| compound | symmetry | case | functional | remark | formation energy [eV] |
|---|---|---|---|---|---|
| LaRhGa | P4/nmm | neutral H interstitial, 24-atom cell, from the pure elements | SOGGA | doubtful: it includes the strain energy of another functional's geometry | -0.71 |
| GaAl5PAs5 | No. 146 | neutral As vacancy (site 1 of 3), 24-atom supercell, referenced to the pure elements | r²SCAN | - | 4.58 |